Computed values

| formula | space group | case | theory | calculated smallest direct gap [eV] | experimental value |
|---|---|---|---|---|---|
| BiAsSe2Te | - | sheet, biaxial in-plane strain ε = -2% | DFT (LDA) | 1.059 | - |
| 6H-SiC | P63mc | -2% biaxial strain in the (0001) plane | HSE06@PBE | 4.120 | unstrained SiC (3C, F-43m): smallest direct gap 5.8 eV (X5v-X1c critical point transition, assigned with band calculation, reflectivity) |